Compound, Space group, Case, Functional, Remark, Result
CuAu3Mg4, "R-3m, No. 166", "neutral Mg antisite on the Cu site, supercell of 32 atoms", r²SCAN, -, electronic DOS in a window of about ±0.4 eV centered on the Fermi energy 0.282 states/eV per atom
Zr3MgN, "Pmmm, No. 47", "N-site S, on 1 of 6 sublattice sites", GGA-PBEsol, -, electronic DOS in a window of about ±0.4 eV centered on the Fermi energy 0.681 states/eV per atom
Ni5Nb, "F-43m, No. 216", "Nb-site Mo, on 1 of 4 sublattice sites", HSE, -, electronic DOS in a window of about ±0.4 eV centered on the Fermi energy 0.481 states/eV per atom
RhPt4, R-3m, "Ir substituting for Pt (next to 12 Pt), 1 in 28", SCAN+rVV10, -, electronic DOS in a window of about ±0.4 eV centered on the Fermi energy 1.454 states/eV per atom
Bi2Cu2CaO4Se2, "I4/mmm, No. 139", "neutral vacancy on the Bi sublattice, supercell of 33 atoms", SOGGA11, -, electronic DOS in a window of about ±0.4 eV centered on the Fermi energy 0.713 states/eV per atom
NiZrGe, "P4/nmm, No. 129", "Ge-site As, on 1 of 8 sublattice sites", DFT-LDA, -, electronic DOS in a window of about ±0.4 eV centered on the Fermi energy 0.561 states/eV per atom
MgSn4Se5, C2/m, "As substituting for Se (site 2 of 3), 1 in 15", r²SCAN, -, electronic DOS in a window of about ±0.4 eV centered on the Fermi energy 0.205 states/eV per atom
Zn2Rh4TiGe, "P4/mmm, No. 123", "Ge-site Al, on 1 of 4 sublattice sites", GGA-PBEsol, -, electronic DOS in a window of about ±0.4 eV centered on the Fermi energy 0.281 states/eV per atom
V-phase AlSc2Si2, -, "neutral Si antisite on the Sc site, supercell of 30 atoms", r2SCAN+rVV10, -, electronic DOS in a window of about ±0.4 eV centered on the Fermi energy 0.372 states/eV per atom
ordered CdS0.25Se0.75, "C2/m, No. 12", "neutral H interstitial defect, supercell of 32 atoms", DFT-LDA, -, electronic DOS in a window of about ±0.4 eV centered on the Fermi energy 0.091 states/eV per atom
Pt4SrB, "P6/mmm, No. 191", "neutral vacancy on the Pt sublattice (6-fold site), supercell of 36 atoms", r2SCAN+SOC, -, electronic DOS in a window of about ±0.4 eV centered on the Fermi energy 0.467 states/eV per atom
InAu3, "Pm-3m, No. 221", -, HSE, doubtful, electronic DOS in a window of about ±0.4 eV centered on the Fermi energy 0.291 states/eV per atom
Ni3In, Pm-3m, -, r²SCAN, -, electronic DOS in a window of about ±0.4 eV centered on the Fermi energy 0.766 states/eV per atom; spin polarisation of the electronic states near the Fermi level -49.91 %; highest spin moment of any atom 0.326 Bohr magnetons
diplatinum silicide (Pt2Si), "I4/mmm, No. 139", -, mBEEF, doubtful, electronic DOS in a window of about ±0.4 eV centered on the Fermi energy 0.270 states/eV per atom
Al3CoTi4, "Cm, No. 8", "Co-site Ir, on 1 of 5 sublattice sites", HSE, -, electronic DOS in a window of about ±0.4 eV centered on the Fermi energy 0.548 states/eV per atom
WNb2ZrN4, "P3m1, No. 156", "Nb-site Hf (site 1 of 2), on 1 of 8 sublattice sites", HSE, -, electronic DOS in a window of about ±0.4 eV centered on the Fermi energy 0.254 states/eV per atom
Ca2Pd3Zn, R-3m, "Zr substituting for Ca, 1 in 8", GGA-PBEsol, -, electronic DOS in a window of about ±0.4 eV centered on the Fermi energy 0.450 states/eV per atom
Ni4RhCoSi6, "I4/mmm, No. 139", -, r²SCAN, -, electronic DOS in a window of about ±0.4 eV centered on the Fermi energy 0.469 states/eV per atom
ZnCuPtY3Mg3, "P3, No. 143", -, OFR2, -, electronic DOS in a window of about ±0.4 eV centered on the Fermi energy 0.774 states/eV per atom
Au2Ti, "I4/mmm, No. 139", "Au-site Ag, on 1 of 18 sublattice sites", r²SCAN, -, electronic DOS in a window of about ±0.4 eV centered on the Fermi energy 0.511 states/eV per atom; spin polarisation of the electronic states near the Fermi level 42.17 %; total spin magnetic moment of the cell 5.066 Bohr magnetons; highest spin moment of any atom 0.498 Bohr magnetons
Sc2Zr2BiAs, I4mm, "neutral Sc vacancy (9-fold site), 30-atom cell", r²SCAN, -, electronic DOS in a window of about ±0.4 eV centered on the Fermi energy 0.800 states/eV per atom
InSb-IV, Cmcm, "Co substituting for In (site 1 of 2), 1 in 12", r²SCAN, -, electronic DOS in a window of about ±0.4 eV centered on the Fermi energy 0.415 states/eV per atom
Zr2O, "P-3m1, No. 164", "O-site C, on 1 of 9 sublattice sites", rMS-RPBEl, -, electronic DOS in a window of about ±0.4 eV centered on the Fermi energy 0.455 states/eV per atom
Fe7Ni2, P-3m1, "Al substituting for Ni, 1 in 8", r²SCAN, -, electronic DOS in a window of about ±0.4 eV centered on the Fermi energy 0.678 states/eV per atom; spin polarisation of the electronic states near the Fermi level -58.85 %; total spin magnetic moment of the cell 81.39 Bohr magnetons; highest spin moment of any atom 2.919 Bohr magnetons